Computed values

## HCOOH(a) → COOH(a) + H(a) on the Ru(0001) surface with a preadsorbed oxygen density of 9.8 atoms/nm², 1.02 nm² surface supercell
r2SCAN+rVV10//rev-vdW-DF2 results
remark: the same calculation in rev-vdW-DF2 missed its lab check on clean surfaces' barriers; the barrier may be too high, as the path starts above the reactants' lowest state; any barrier to entering the layer is left out
transition-state energy referenced to the vapor-phase reactant: -0.14 eV

## RhCl(CO)2* dissociation into RhCl(CO)* and CO* on Al-precovered Rh(211) (5.6 Al/nm²), surface cell area 1.07 nm²
optB88-vdW//rev-vdW-DF2 results
remark: the same calculation in rev-vdW-DF2 missed its lab check on clean surfaces' barriers
transition-state energy referenced to the vapor-phase reactant: -4.18 eV
TS energy shift, covered minus clean surface, gas-referenced: 0.09 eV

## the reaction Mo(PhMe)2* → Mo(cyclo[C(CH2)CHCHCHCHCH])(PhMe)* + H* on Mo(110) precovered with 9.1 H per nm², 1.75 nm² cell
rev-vdW-DF2 results
remark: this method missed its lab check on clean surfaces' barriers; any barrier to entering the layer is left out
transition-state energy referenced to the vapor-phase reactant: -1.47 eV

## reaction Ir(C2H4)2(Cp)* → Ir(C2H4)2* + (Cp)* on Ir(211) precovered with 7.7 NH per nm², 1.82 nm² surface supercell
optB88-vdW//rev-vdW-DF2 results
remark: the same calculation in rev-vdW-DF2 missed its lab check on clean surfaces' barriers
transition-state energy referenced to the vapor-phase reactant: -0.64 eV
TS energy shift, covered minus clean surface, gas-referenced: 4.06 eV

## the reaction Si2Cl6* → 2 SiCl3* on Si-terminated tetragonal MoSi2(112) precovered with 12.1 F per nm², 1.24 nm² cell
RPBE//rev-vdW-DF2 results
remark: the surface itself rearranges; may include a further rebuilding of the surface; only an estimate, as no saddle converged
transition-state energy referenced to the vapor-phase reactant: 2.92 eV

## Al(C₂H₅)₃* → Al(C₂H₅)₂* + C₂H₅* on Al₃Ti(110) with Al termination and a C₂H₅ precoverage of 5.0 per nm², 1.4 nm² surface supercell
rev-vdW-DF2 results
remark: this method missed its lab check on clean surfaces' barriers; the layer rearranges into a higher form than its reference, and a lower one may exist; further bonds break past the saddle
transition-state energy referenced to the vapor-phase reactant: 0.67 eV

## reaction Ni(iPr-dad)2* → Ni(CH3CH(CH3)NCHCHNC(CH3)CH3)(iPr-dad)* + H* on Ni/Si-terminated NiSi(111) precovered with 3.9 Cl per nm², 1.54 nm² cell, iPr-dad: 1,4-diisopropyl-1,4-diazabutadiene
optB88-vdW//rev-vdW-DF2 results
remark: the same calculation in rev-vdW-DF2 missed its lab check on clean surfaces' barriers; the layer rearranges into a higher form than its reference, and a lower one may exist; the search may have missed a lower arrangement of the layer; any barrier to entering the layer is left out
transition-state energy referenced to the vapor-phase reactant: -1.11 eV

## Al(CH₃)₂Cl* dissociation to Al(CH₃)₂* + Cl* on the (100) face of Al-terminated RuAl carrying 1.9 PF₃ per nm², 1.07 nm² surface supercell
rev-vdW-DF2 results
remark: this method missed its lab check on clean surfaces' barriers
transition-state energy referenced to the vapor-phase reactant: -1.52 eV
TS energy shift, covered minus clean surface, gas-referenced: -0.28 eV

## the reaction NiCl2* → NiCl* + Cl* on Ni-terminated δ-Ni2Si(100) (axes b < a < c) precovered with 13.4 Si per nm², 1.05 nm² cell
RPBE//rev-vdW-DF2 results
remark: the saddle is mainly another motion than the bond's breaking
transition-state energy referenced to the vapor-phase reactant: -2.26 eV
TS energy shift, covered minus clean surface, gas-referenced: 0.26 eV

## reaction Ti(CH3)2Cp2* → Ti(cyclo[CCHCHCHCH])(CH3)2(Cp)* + H* on Si-terminated C54-TiSi2(111) precovered with 8.8 Si per nm², 1.82 nm² surface supercell
r2SCAN+rVV10//rev-vdW-DF2 results
remark: the same calculation in rev-vdW-DF2 missed its lab check on clean surfaces' barriers; the search may have missed a lower arrangement of the layer
transition-state energy referenced to the vapor-phase reactant: 0.15 eV

## reaction AlCpCl2* → AlCpCl* + Cl* on Al-terminated NiAl(100)
rev-vdW-DF2 results
remark: this method missed its lab check
transition-state energy referenced to the vapor-phase reactant: -2.92 eV